Relaxed structures from a DFT study of C on Zn's site in MgZnSe2 (P-4m2)

They can include metastable forms and reference structures, such as a clean host or a free molecule. Learned potentials proposed many of the starting structures, and made any amorphous part.

A periodic cell (CMg12Se24Zn11, charge +2), relaxed in r2SCAN+rVV10 with forces of up to 0.10 eV/Å left:
48
Lattice="-4.0806 -8.1612 -5.8158 4.0806 -8.1612 5.8158 -8.1612 4.0806 5.8158" pbc="T T T"
Se -3.752 -6.121 -4.067
C -2.056 -6.128 -2.908
Zn -6.113 -6.098 -2.759
Se -2.058 -7.823 -1.772
Se -2.057 -4.428 -1.766
Se -6.128 -8.204 -1.553
Se -1.992 -12.194 -1.492
Se -6.164 -4.014 -1.482
Mg -4.105 -8.072 -0.05
Mg -4.068 -12.211 -0.01
Mg -0.01 -8.063 -0.01
Mg -4.11 -4.177 -0.021
Mg -12.133 -4.12 0.004
Mg -8.247 -4.074 0.028
Se -4.031 -10.133 1.451
Se -0.027 -10.138 1.521
Se -8.152 -6.119 1.503
Se -4.164 -2.099 1.484
Se -0.078 -2.104 1.47
Se -4.072 -6.133 1.561
Se -0.015 -6.127 1.605
Se -8.524 -2.028 1.754
Zn -10.23 -6.195 2.75
Zn -6.088 -10.172 2.821
Zn -2.067 -10.147 2.917
Zn -6.125 -6.142 2.908
Zn 2.067 -6.118 2.948
Zn -2.124 -2.095 2.89
Zn -2.065 -6.143 2.99
Zn -6.126 -2.064 3.018
Se -6.092 -12.208 4.224
Se -6.126 -8.18 4.268
Se 2.087 -8.194 4.346
Se -6.147 -4.117 4.303
Se -2.048 -4.081 4.318
Se -6.12 0.018 4.268
Se -2.081 -8.185 4.383
Mg 0.01 -8.175 5.835
Mg -4.09 -4.069 5.827
Mg -8.15 -0.12 5.78
Mg -4.082 -0.018 5.808
Mg -8.083 -8.112 5.853
Mg -4.171 -8.139 5.851
Se 0.132 -6.106 7.327
Se -4.092 -2.033 7.343
Se -4.015 -6.118 7.351
Zn -6.09 -6.049 8.601
Zn -1.932 -6.104 8.696

A periodic cell (CMg12Se24Zn11), relaxed in r2SCAN+rVV10 with forces of up to 0.19 eV/Å left:
48
Lattice="-4.0806 -8.1612 -5.8158 4.0806 -8.1612 5.8158 -8.1612 4.0806 5.8158" pbc="T T T"
Mg -4.055 -8.137 -5.77
Zn -2.058 -10.214 -2.924
Zn -6.075 -6.111 -2.888
C -2.054 -6.12 -2.897
Se -2.071 -8.065 -1.682
Se -2.072 -4.173 -1.674
Se -2.02 -12.248 -1.505
Se -6.135 -8.177 -1.548
Se -6.151 -4.06 -1.516
Mg -4.065 -8.152 -0.064
Mg -0.066 -8.151 -0.065
Mg -4.065 -4.095 -0.054
Mg -0.067 -4.101 -0.06
Mg 0.023 -12.258 0.047
Mg -8.193 -4.051 0.036
Se -4.087 -10.182 1.489
Se -0.013 -10.17 1.512
Se -8.171 -6.128 1.509
Se -4.086 -6.128 1.492
Se -0.019 -6.13 1.501
Se -4.142 -2.062 1.497
Se -0.03 -2.069 1.504
Se 0.178 -14.279 1.649
Se -8.349 -2.034 1.63
Zn -6.123 -10.192 2.89
Zn -2.057 -10.187 2.895
Zn 2.032 -10.18 2.908
Zn -6.123 -6.133 2.89
Zn -2.058 -6.132 2.899
Zn 2.024 -6.12 2.908
Zn -2.084 -2.054 2.873
Zn -6.192 -2.047 2.903
Se -6.123 -12.228 4.29
Se -6.127 -8.162 4.294
Se -2.074 -8.164 4.311
Se 2.053 -8.144 4.325
Se -6.145 -4.093 4.276
Se -2.057 -4.083 4.28
Se -6.144 0.001 4.281
Mg -0.013 -8.159 5.816
Mg -4.1 -4.08 5.806
Mg -0.006 -4.078 5.801
Mg -4.095 -0.005 5.8
Mg -4.116 -8.174 5.859
Se -4.072 -6.109 7.348
Se 0.038 -6.113 7.341
Se -4.094 -2.039 7.333
Zn -2.017 -6.11 8.725

A periodic cell (CMg12Se24Zn11, charge -2), relaxed in r2SCAN+rVV10 with forces of up to 0.13 eV/Å left:
48
Lattice="-4.0806 -8.1612 -5.8158 4.0806 -8.1612 5.8158 -8.1612 4.0806 5.8158" pbc="T T T"
Mg -4.004 -8.26 -5.43
Se -3.875 -5.969 -3.978
C -2.749 -7.581 -3.813
Zn -2.058 -10.413 -2.884
Zn -6.08 -5.994 -2.849
Se -2.252 -8.137 -1.925
Se -6.135 -8.169 -1.592
Se -2.13 -4.084 -1.611
Se -1.927 -12.358 -1.405
Se -6.335 -4.024 -1.416
Mg -4.096 -8.135 -0.105
Mg -4.14 -4.007 -0.135
Mg -4.046 -12.242 0.024
Mg -8.111 -8.029 0.019
Mg -9.06 -3.706 0.83
Se -0.01 -10.104 1.431
Se 0.058 -6.205 1.442
Se -4.038 -6.086 1.438
Se -4.053 -10.152 1.485
Se 0.012 -2.392 1.53
Se -3.952 -2.021 1.487
Se -8.15 -6.04 1.59
Se -7.951 -1.693 1.677
Zn -1.983 -6.124 2.817
Zn -1.999 -10.283 2.929
Zn -6.074 -10.185 2.946
Zn -6.055 -6.056 2.877
Zn -1.965 -2.103 2.891
Zn -5.94 -1.912 2.856
Zn 2.031 -10.176 3.003
Se -1.95 -8.131 4.222
Se -5.993 -8.099 4.283
Se -2.006 -4.126 4.301
Se -6.051 -4.009 4.252
Se -6.054 0.085 4.344
Se -6.195 -12.164 4.36
Se 2.153 -8.133 4.415
Mg -8.252 -4.036 5.541
Mg -8.26 -0.133 5.625
Mg -3.923 -8.057 5.832
Mg 0.038 -8.109 5.823
Mg -4.056 -4.005 5.834
Mg -7.955 -8.185 5.896
Se -4.034 -1.947 7.341
Se -0.013 -6.09 7.382
Se -4.079 -5.998 7.371
Zn -6.075 -2.108 8.742
Zn -2.051 -6.029 8.791

A periodic cell (CMg12Se24Zn11, charge -2, atomic moments summing to 1.1 μB), relaxed in r2SCAN+rVV10:
48
Lattice="-4.0806 -8.1612 -5.8158 4.0806 -8.1612 5.8158 -8.1612 4.0806 5.8158" pbc="T T T"
Zn -2.047 -10.176 -2.79
Zn -6.162 -6.055 -2.671
Se -2.094 -4.132 -1.564
Se -2.005 -12.277 -1.487
Se -2.009 -8.142 -1.524
Se -6.071 -8.182 -1.448
Se -6.315 -4.041 -1.326
Mg -0.085 -4.107 -0.092
Mg -4.089 -4.034 -0.067
Mg -4.032 -12.251 0.048
Mg -0.032 -8.185 -0.015
Mg -3.952 -8.149 0.012
Mg -8.136 -8.035 0.046
Mg -8.964 -3.769 0.584
C -10.908 -3.115 1.43
Se -4.032 -10.193 1.541
Se -4.053 -6.078 1.527
Se 0.042 -6.12 1.509
Se 0.039 -2.135 1.529
Se -0.104 -14.151 1.572
Se 0.02 -10.199 1.561
Se -8.172 -6.03 1.588
Se -3.97 -2.035 1.553
Se -8.013 -1.783 1.685
Zn -6.094 -10.194 2.882
Zn -1.997 -6.105 2.884
Zn -6.093 -6.046 2.908
Zn -6.009 -1.978 2.904
Zn -1.949 -2.037 2.916
Zn -2.009 -10.303 2.992
Zn 2.068 -10.278 2.994
Se -6.111 -12.267 4.145
Se 2.098 -8.159 4.292
Se -6.038 -8.141 4.272
Se -1.956 -8.143 4.264
Se -1.984 -4.082 4.322
Se -6.076 -4.036 4.328
Se -6.071 0.06 4.345
Mg 0.067 -8.175 5.824
Mg -8.074 -8.093 5.782
Mg -3.969 -8.146 5.826
Mg -4.043 -4.03 5.831
Mg -8.072 4.005 5.794
Se -4.081 -6.067 7.322
Se -4.066 -1.968 7.329
Se 0.068 -6.148 7.363
Zn -2.026 -6.158 8.659
Zn -6.098 -2.048 8.732

A periodic cell (CMg12Se24Zn11, charge -4), relaxed in r2SCAN+rVV10 with forces of up to 0.11 eV/Å left:
48
Lattice="-4.0806 -8.1612 -5.8158 4.0806 -8.1612 5.8158 -8.1612 4.0806 5.8158" pbc="T T T"
Se -4.42 -6.418 -4.178
Zn -6.302 -6.161 -2.829
Zn -2.052 -10.247 -2.669
Se -1.819 -4.439 -2.335
Se -2.053 -8.158 -1.481
Se -1.869 -12.318 -1.363
Se -6.244 -8.233 -1.41
Se -6.047 -4.114 -1.43
Mg -3.575 -4.031 -0.177
Mg -0.548 -4.061 -0.079
Mg -3.992 -12.28 -0.013
Mg -0.056 -8.268 0.009
Mg -4.066 -8.153 -0.014
Mg -8.192 -4.106 -0.036
Mg -0.145 -0.124 0.083
Se 0.008 -10.315 1.523
Se -4.079 -10.232 1.533
Se 0.001 -6.15 1.491
Se -4.094 -6.05 1.454
Se -8.089 -2.147 1.497
Se -8.236 -6.087 1.553
Se 0.07 -2.163 1.602
Se -4.135 -2.046 1.592
Zn -6.123 -6.067 2.817
Zn -2.059 -6.146 2.837
Zn -2.024 -2.034 2.843
Zn -2.008 -10.268 2.945
Zn -6.139 -10.137 2.889
Zn 2.053 -10.259 2.992
Zn 1.961 -6.064 2.984
Zn -6.172 -1.872 2.967
Se -6.087 -8.088 4.174
Se -2.113 -8.159 4.31
Se 1.94 -8.185 4.303
Se -1.985 -4.095 4.274
Se -6.144 -4.035 4.28
Se -6.221 -12.146 4.356
Se -6.321 0.119 4.415
Mg -4.067 -3.935 5.729
Mg -0.075 -8.191 5.873
Mg -4.197 -8.027 5.947
Mg -4.227 0.051 5.87
Mg -7.292 -8.597 6.437
Se -4.092 -5.848 7.317
C -5.427 -8.953 7.392
Se -0.175 -6.12 7.398
Se -4.141 -1.988 7.36
Zn -2.186 -6.039 8.794

A periodic cell (CMg12Se24Zn11, charge -3, atomic moments summing to 0.4 μB), relaxed in r2SCAN+rVV10 with forces of up to 0.27 eV/Å left:
48
Lattice="-4.0806 -8.1612 -5.8158 4.0806 -8.1612 5.8158 -8.1612 4.0806 5.8158" pbc="T T T"
Se -4.331 -6.409 -4.098
Zn -6.305 -6.187 -2.871
Zn -2.035 -10.253 -2.714
Se -1.857 -4.233 -2.079
Se -6.235 -8.274 -1.47
Se -2.08 -8.188 -1.495
Se -1.858 -12.297 -1.382
Se -6.128 -4.118 -1.447
Mg -3.777 -4.135 -0.221
Mg -0.262 -4.135 -0.085
Mg -3.984 -12.277 -0.032
Mg -0.056 -8.287 -0.048
Mg -4.083 -8.228 -0.038
Mg -8.231 -4.036 0.01
Mg -0.12 -0.064 0.086
Se -4.074 -6.124 1.444
Se -4.102 -10.256 1.546
Se -0.01 -10.28 1.544
Se -0.01 -6.193 1.49
Se -8.199 -6.087 1.534
Se 0.06 -2.171 1.532
Se -4.098 -2.111 1.476
Se -8.374 -2.23 1.752
Zn -6.105 -6.105 2.846
Zn -2.022 -2.08 2.812
Zn -6.199 -1.972 2.817
Zn -2.041 -10.254 2.949
Zn -6.155 -10.132 2.906
Zn -2.061 -6.189 2.869
Zn 1.982 -6.032 2.967
Se -6.074 -8.109 4.239
Se -1.974 -4.114 4.244
Se -6.218 -12.155 4.347
Se 1.963 -8.133 4.312
Se -6.122 -4.052 4.255
Se -6.23 0.054 4.286
Se -2.146 -8.191 4.361
Mg -4.048 -3.881 5.697
Mg -0.066 -8.186 5.846
Mg -4.194 0.062 5.827
Mg -4.187 -8.017 6.048
Mg -7.302 -8.537 6.511
Se -4.076 -5.777 7.303
Se -4.137 -1.956 7.349
Se -0.162 -6.127 7.365
C -5.422 -8.789 7.563
Zn -6.103 -6.036 8.718
Zn -2.168 -6.023 8.772

A periodic cell (CMg12Se24Zn11, charge -1, atomic moments summing to 0.5 μB), relaxed in r2SCAN+rVV10:
48
Lattice="-4.0806 -8.1612 -5.8158 4.0806 -8.1612 5.8158 -8.1612 4.0806 5.8158" pbc="T T T"
Zn -6.12 -6.068 -3.002
Se -2.11 -8.067 -1.905
Se -2.29 -3.98 -1.758
Se -2.096 -12.138 -1.582
Se -6.091 -8.169 -1.616
Se -6.245 -4.015 -1.539
Mg -4.041 -8.059 -0.102
Mg -4.123 -4.012 -0.099
Mg -4.1 -12.193 -0.007
Mg -0.107 -12.206 0.042
Mg -8.229 -4.132 0.057
Se -0.037 -2.196 1.266
Se -0.142 -10.004 1.372
Se -0.058 -14.236 1.488
Se -4.134 -10.104 1.468
Se -8.082 -6.213 1.493
Se -4.075 -6.077 1.476
Se -0.089 -6.107 1.534
Se -4.042 -2.007 1.477
Se -8.217 -2.246 1.897
Zn -10.256 -6.183 2.641
Zn -1.941 -2.057 2.791
Zn -6.142 -10.194 2.93
Zn -2.087 -10.132 2.872
Zn 1.818 -10.062 2.909
Zn -6.057 -6.193 2.932
Zn 1.968 -6.027 2.877
Zn -5.959 -2.118 2.94
Zn -2.092 -6.143 2.957
C -8.916 -2.54 3.766
Se -6.184 -12.22 4.342
Se 1.922 -8.031 4.269
Se -5.99 -4.166 4.307
Se -2.041 -4.055 4.271
Se -6.115 -0.059 4.287
Se -6.152 -8.191 4.37
Se -2.222 -8.173 4.407
Mg -8.417 -0.347 5.41
Mg -8.204 -3.851 5.543
Mg -0.092 -8.09 5.816
Mg 3.946 -8.102 5.841
Mg -4.035 -0.07 5.753
Mg -4.015 -4.127 5.879
Mg -4.244 -8.235 6.08
Se -4.156 -6.109 7.446
Se -0.097 -6.059 7.358
Se -4.103 -2.049 7.353
Zn -2.095 -6.122 8.794

A periodic cell (CMg12Se24Zn11, charge +1, atomic moments summing to 0.6 μB), relaxed in r2SCAN+rVV10 with forces of up to 0.20 eV/Å left:
48
Lattice="-4.0806 -8.1612 -5.8158 4.0806 -8.1612 5.8158 -8.1612 4.0806 5.8158" pbc="T T T"
Se -3.752 -6.193 -4.149
Zn -6.119 -6.086 -2.81
Se -2.045 -7.941 -1.849
Se -6.15 -8.159 -1.562
Se -2.088 -4.078 -1.612
Se -1.969 -12.183 -1.492
Se -6.132 -4.005 -1.537
Mg -4.094 -8.034 -0.103
Mg -8.214 -4.114 -0.063
Mg -0.107 -4.051 -0.051
Mg -4.069 -12.179 -0.039
Mg -4.053 -4.006 -0.036
Se -4.047 -10.091 1.421
Se -0.009 -10.098 1.494
Se -8.156 -6.131 1.465
Se -4.067 -6.068 1.487
Se -0.026 -6.066 1.54
Se -4.211 -1.996 1.534
Se -0.048 -2.033 1.515
Se -8.507 -2.124 1.663
C -10.212 -2.315 2.701
Zn -6.103 -10.161 2.799
Zn -10.202 -6.161 2.796
Zn -6.11 -6.127 2.842
Zn -2.054 -10.133 2.863
Zn -2.066 -6.12 2.936
Zn -2.121 -2.046 2.871
Zn 2.042 -10.153 2.963
Zn -6.195 -2.034 3.009
Se -6.112 -12.211 4.186
Se -6.124 -8.157 4.231
Se -2.103 -8.161 4.345
Se 2.055 -8.077 4.321
Se -6.145 -4.106 4.264
Se -2.05 -4.056 4.28
Se -6.184 0.043 4.266
Mg -0.013 -8.123 5.812
Mg -4.093 -4.081 5.8
Mg -8.17 -3.966 5.77
Mg -4.125 -0.017 5.766
Mg -8.097 4.045 5.767
Mg -8.058 -8.105 5.867
Mg -4.182 -8.143 5.85
Se -4.088 -6.104 7.339
Se 0.095 -6.063 7.313
Se -4.102 -2.029 7.304
Zn -2 -6.109 8.647
Zn -6.118 -1.979 8.717

A periodic cell (CMg12Se24Zn11), relaxed in r2SCAN+rVV10 with forces of up to 0.16 eV/Å left:
48
Lattice="-4.0806 -8.1612 -5.8158 4.0806 -8.1612 5.8158 -8.1612 4.0806 5.8158" pbc="T T T"
Se -3.771 -6.113 -4.058
Zn -6.145 -6.054 -2.721
Se -2.004 -8.028 -1.869
Se -6.137 -8.178 -1.535
Se -2.117 -4.064 -1.543
Se -1.951 -12.273 -1.435
Se -6.257 -4.002 -1.414
Mg -4.031 -8.051 -0.141
Mg -4.057 -12.203 0.004
Mg -4.095 -3.997 -0.031
Mg -0.136 -4.038 -0.026
Mg -12.085 -4.029 0.133
Mg -8.423 -4.008 0.189
Se -4.032 -10.092 1.436
Se -0.014 -10.114 1.529
Se -8.148 -6.153 1.526
Se -4.044 -6.087 1.481
Se 0.012 -6.098 1.533
Se -0.002 -2.053 1.569
Se -4.192 -1.997 1.568
Se -8.447 -1.982 1.759
C -10.176 -3.142 1.994
Zn -6.091 -10.172 2.82
Zn -2.055 -10.186 2.926
Zn -10.174 -6.219 2.923
Zn -6.082 -6.134 2.853
Zn -2.031 -6.137 2.917
Zn 2.059 -6.135 2.943
Zn -2.087 -2.062 2.874
Zn 2.039 -10.177 3.033
Zn -6.171 -2.032 3.038
Se -6.134 -12.202 4.209
Se -6.099 -8.164 4.255
Se -6.106 -4.117 4.29
Se -2.027 -4.081 4.295
Se -6.175 0.044 4.322
Se -2.063 -8.156 4.352
Se 2.129 -8.111 4.39
Mg 0.031 -8.132 5.829
Mg -4.063 -4.094 5.831
Mg -8.173 -4.007 5.752
Mg -4.106 0 5.799
Mg -4.14 -8.156 5.858
Mg -8.028 -8.146 5.911
Se -4.091 -2.03 7.319
Se -4.085 -6.114 7.366
Se 0.085 -6.083 7.36
Zn -2.013 -6.114 8.696

A periodic cell (CMg12Se24Zn11, charge -1, atomic moments summing to 0.5 μB), relaxed in r2SCAN+rVV10:
48
Lattice="-4.0806 -8.1612 -5.8158 4.0806 -8.1612 5.8158 -8.1612 4.0806 5.8158" pbc="T T T"
Zn -6.086 -6.043 -2.978
Se -2.119 -8.06 -1.9
Se -2.234 -3.973 -1.716
Se -2.074 -12.13 -1.558
Se -6.079 -8.14 -1.582
Se -6.215 -3.993 -1.518
Mg -0.216 -4.286 -0.293
Mg -4.021 -8.049 -0.076
Mg -4.09 -3.997 -0.077
Mg -0.108 -16.221 0.039
Mg -4.076 -12.184 0.019
Mg -0.082 -12.173 0.061
Mg -8.199 -4.121 0.08
Se -0.012 -2.134 1.316
Se -0.117 -9.972 1.393
Se -0.026 -14.201 1.509
Se -4.107 -10.093 1.49
Se -8.058 -6.197 1.526
Se -4.05 -6.063 1.497
Se -4.014 -1.994 1.507
Se -0.069 -6.071 1.555
Se -8.196 -2.239 1.913
Zn -10.221 -6.168 2.683
Zn -1.925 -2.029 2.839
Zn -2.058 -10.108 2.896
Zn 1.845 -10.061 2.929
Zn 1.986 -6.018 2.898
Zn -6.11 -10.189 2.954
Zn -6.026 -6.172 2.961
Zn -2.07 -6.13 2.979
Zn -5.944 -2.098 2.963
C -8.897 -2.561 3.779
Se 1.943 -8.024 4.288
Se -5.966 -4.146 4.333
Se -2.017 -4.04 4.297
Se -6.102 -0.042 4.32
Se -6.156 -12.219 4.364
Se -6.13 -8.18 4.385
Se -2.192 -8.154 4.436
Mg -8.19 -3.803 5.549
Mg -0.063 -8.079 5.845
Mg -4.023 -0.053 5.785
Mg -3.992 -4.113 5.906
Mg -4.222 -8.231 6.097
Se -0.065 -6.049 7.387
Se -4.077 -2.037 7.383
Se -4.132 -6.105 7.459
Zn -2.076 -6.118 8.807

A periodic cell (CMg12Se24Zn11, charge -1, atomic moments summing to 0.5 μB), relaxed in r2SCAN+rVV10 with forces of up to 0.12 eV/Å left:
48
Lattice="-4.0806 -8.1612 -5.8158 4.0806 -8.1612 5.8158 -8.1612 4.0806 5.8158" pbc="T T T"
Mg -3.949 -8.198 -5.614
Se -3.976 -6.142 -4.007
Zn -2.04 -10.417 -2.891
Zn -6.197 -6.027 -2.683
Se -2.217 -8.123 -1.898
Se -2.159 -4.096 -1.623
Se -6.169 -8.188 -1.519
Se -1.934 -12.351 -1.409
Se -6.341 -4.006 -1.358
Mg -0.136 -4.123 -0.167
Mg -4.112 -8.09 -0.069
Mg -4.127 -3.988 -0.092
Mg -4.046 -12.225 0.027
Mg -8.178 -8.079 0.039
Mg -8.842 -3.807 0.627
Se -0.02 -10.136 1.448
Se 0.038 -6.141 1.446
Se -4.025 -10.132 1.481
Se -4.049 -6.065 1.471
Se 0.009 -2.221 1.524
Se -3.995 -1.998 1.515
Se -8.143 -6.084 1.595
Se -8.048 -1.738 1.688
C -10.708 -3.395 2.034
Zn -1.992 -6.121 2.84
Zn -6.068 -10.159 2.897
Zn -6.059 -6.076 2.908
Zn -1.999 -2.081 2.893
Zn -6.013 -1.921 2.865
Zn -2.008 -10.263 2.953
Zn 2.046 -10.2 2.975
Se -1.936 -8.128 4.244
Se -6.143 -12.17 4.288
Se -6.005 -8.127 4.293
Se -1.995 -4.108 4.294
Se -6.07 -4.015 4.252
Se -6.098 0.087 4.337
Se 2.152 -8.141 4.358
Mg -8.197 -4.028 5.626
Mg -3.929 -8.096 5.828
Mg 0.074 -8.114 5.818
Mg -4.053 -4.027 5.813
Mg -7.966 -8.201 5.897
Se -4.066 -6.028 7.348
Se -4.047 -1.984 7.338
Se 0.038 -6.087 7.38
Zn -2.038 -6.064 8.746
Zn -6.087 -2.096 8.724

A periodic cell (CMg12Se24Zn11, charge -2, atomic moments summing to 1.1 μB), relaxed in r2SCAN+rVV10:
48
Lattice="-4.0806 -8.1612 -5.8158 4.0806 -8.1612 5.8158 -8.1612 4.0806 5.8158" pbc="T T T"
Zn -6.061 -6.091 -3.029
Se -2.143 -8.085 -1.719
Se -6.093 -8.127 -1.573
Se -6.051 -4.071 -1.592
Se -2.077 -4.006 -1.635
Se -1.94 -12.133 -1.531
Mg -0.123 -4.121 -0.094
Mg -8.113 -4.044 -0.137
Mg -4.008 -12.224 -0.027
Mg -4.076 -8.086 -0.014
Mg -3.98 -3.901 -0.035
Se -8.435 -2.038 1.245
Se -8.073 -6.135 1.365
Se 0.02 -14.255 1.514
Se -4.031 -10.159 1.484
Se 0.008 -10.138 1.461
Se -3.973 -6.042 1.46
Se 0.073 -2.044 1.455
Se 0.098 -6.043 1.613
Se -4.106 -1.991 1.584
Zn -10.08 -6.138 2.745
Zn -6.049 -6.147 2.794
Zn -2.019 -1.99 2.765
Zn -6.091 -10.225 2.855
Zn -1.985 -10.174 2.892
Zn 2.032 -10.152 2.926
Zn -1.972 -6.08 2.916
Zn -7.329 -2.159 3.328
Se -6.128 -12.291 4.19
Se -6.088 -8.156 4.185
Se -6.049 -4.156 4.202
Se -6.219 -0.077 4.201
Se -1.948 -8.123 4.27
Se 2.095 -8.096 4.273
Se -1.959 -4.016 4.263
C -9.009 -2.665 4.397
Mg -4.026 -8.157 5.733
Mg -4.037 -4.048 5.731
Mg -4.126 -0.046 5.662
Mg -8.114 -12.158 5.83
Mg -8.065 -8.188 5.85
Mg -8.024 -3.986 5.834
Mg 0.091 -8.198 5.856
Se -4.116 -6.09 7.241
Se -0.028 -6.096 7.309
Se -4.064 -2.019 7.286
Zn -2.109 -6.183 8.638
Zn -6.042 -1.959 8.786

A periodic cell (CMg12Se24Zn11, charge -2, atomic moments summing to 1.1 μB), relaxed in r2SCAN+rVV10:
48
Lattice="-4.0806 -8.1612 -5.8158 4.0806 -8.1612 5.8158 -8.1612 4.0806 5.8158" pbc="T T T"
Zn -6.065 -6.172 -3.067
Se -1.86 -3.935 -1.769
Se -2.022 -12.109 -1.56
Se -6.161 -8.217 -1.614
Se -6.073 -4.152 -1.619
Se -1.965 -8.177 -1.52
C -3.131 -6.692 -1.366
Mg -3.817 -4.743 -0.472
Mg -8.152 -8.108 -0.062
Mg -4.057 -12.22 -0.021
Mg -4.168 -8.061 0.021
Mg -8.051 -3.988 -0.019
Mg -0.01 -12.246 0.051
Se -4.018 -2.272 1.295
Se -0.019 -1.971 1.415
Se 0.05 -14.259 1.495
Se -4.074 -10.175 1.507
Se 0.019 -10.113 1.484
Se -8.143 -6.08 1.497
Se -0.039 -5.961 1.494
Se -8.164 -2.052 1.528
Se -4.162 -6.126 1.698
Zn -6.052 -2.041 2.649
Zn -10.261 -6.062 2.757
Zn -2.107 -2.061 2.768
Zn -6.102 -10.168 2.918
Zn -2.001 -10.221 2.893
Zn -2.063 -6.116 2.936
Zn -6.183 -6.072 3.029
Se 2.044 -8.01 4.218
Se -6.05 -0.004 4.181
Se -6.062 -12.228 4.262
Se -2.027 -8.173 4.28
Se -6.124 -8.148 4.335
Se -6.118 -3.974 4.297
Se -2.001 -4.038 4.261
Mg -8.156 0.107 5.642
Mg -8.149 -12.104 5.756
Mg 0.034 -8.27 5.787
Mg -4.047 -3.993 5.762
Mg -4.055 -8.207 5.874
Mg -8.114 -3.951 5.863
Se -0.006 -6.156 7.242
Se -4.027 -6.029 7.244
Se -4.072 -1.966 7.325
Zn -2.015 -6.095 8.666
Zn -6.058 -5.978 8.704
Zn -6.143 -1.894 8.688

A periodic cell (CMg12Se24Zn11), relaxed in r2SCAN+rVV10 with forces of up to 0.10 eV/Å left:
48
Lattice="-4.0806 -8.1612 -5.8158 4.0806 -8.1612 5.8158 -8.1612 4.0806 5.8158" pbc="T T T"
Se -3.788 -6.104 -4.057
Zn -6.12 -6.053 -2.738
Se -2.009 -8.025 -1.875
Se -6.139 -8.17 -1.532
Se -2.117 -4.067 -1.542
Se -1.954 -12.271 -1.438
Se -6.235 -3.999 -1.423
Mg -4.033 -8.046 -0.136
Mg -4.056 -12.203 0.007
Mg -4.086 -3.992 -0.021
Mg -0.136 -4.04 -0.025
Mg -12.067 -4.027 0.141
Mg -8.385 -4.017 0.157
Se -4.031 -10.09 1.436
Se -0.008 -10.112 1.53
Se -8.154 -6.149 1.522
Se -4.047 -6.084 1.488
Se 0.012 -6.097 1.538
Se -0.011 -2.054 1.569
Se -4.192 -1.993 1.575
Se -8.46 -2.007 1.747
C -10.196 -3.153 2
Zn -6.092 -10.172 2.816
Zn -2.051 -10.18 2.922
Zn -10.185 -6.219 2.917
Zn -6.09 -6.135 2.851
Zn -2.033 -6.14 2.921
Zn 2.062 -6.139 2.947
Zn -2.089 -2.058 2.887
Zn 2.044 -10.174 3.041
Zn -6.18 -2.032 3.034
Se -6.126 -12.2 4.206
Se -6.102 -8.164 4.255
Se -6.113 -4.115 4.288
Se -2.028 -4.083 4.299
Se -6.177 0.041 4.32
Se -2.06 -8.157 4.359
Se 2.136 -8.11 4.398
Mg 0.036 -8.129 5.835
Mg -4.069 -4.101 5.829
Mg -8.177 -4.003 5.753
Mg -4.11 0 5.798
Mg -4.144 -8.164 5.859
Mg -8.034 -8.139 5.908
Se -4.093 -2.034 7.314
Se -4.087 -6.121 7.366
Se 0.086 -6.081 7.365
Zn -2.014 -6.114 8.696

A periodic cell (CMg12Se24Zn11, charge -2, atomic moments summing to 1 μB), relaxed in r2SCAN+rVV10:
48
Lattice="-4.0806 -8.1612 -5.8158 4.0806 -8.1612 5.8158 -8.1612 4.0806 5.8158" pbc="T T T"
Zn -6.065 -6.039 -3.061
Se -2.103 -4.18 -1.675
Se -2.02 -12.379 -1.624
Se -6.009 -8.078 -1.596
Se -6.12 -4.017 -1.589
Se -2.094 -9.163 -1.408
C -2.092 -7.355 -0.903
Mg -4.037 -12.069 -0.061
Mg -4.016 -3.975 -0.097
Mg -0.022 -16.187 -0.019
Mg -0.046 -12.222 0.03
Mg -0.186 -7.975 0.007
Mg -3.988 -7.886 0.028
Mg -8.137 -3.969 -0.038
Se -0.063 -2.063 1.313
Se -8.087 -6.143 1.358
Se 0.043 -14.239 1.511
Se 0.013 -10.102 1.495
Se -4.117 -10.047 1.525
Se -8.231 -2.048 1.537
Se -4.056 -1.94 1.483
Se 0.014 -5.987 1.553
Se -4.168 -5.908 1.614
Zn -10.212 -6.486 2.454
Zn -6.178 -1.997 2.758
Zn -1.993 -1.953 2.847
Zn -6.134 -10.141 2.902
Zn -2.024 -10.128 2.86
Zn -2.057 -6.011 2.882
Zn 2.006 -10.294 2.955
Zn -6.202 -6.027 2.979
Se -6.101 0.044 4.213
Se -6.132 -12.194 4.258
Se 2.03 -8.198 4.253
Se -6.154 -8.099 4.296
Se -2.073 -8.068 4.258
Se -6.243 -3.968 4.315
Se -2.047 -3.964 4.282
Mg -8.273 -0.03 5.602
Mg -4.009 -0.024 5.663
Mg -0.012 -8.057 5.77
Mg -4.138 -4.069 5.76
Mg -4.094 -8.213 5.851
Se -4.108 -6.092 7.297
Se -0.024 -5.994 7.273
Se -4.072 -2.019 7.273
Zn -2.063 -6.059 8.664
Zn -6.106 -2.145 8.675
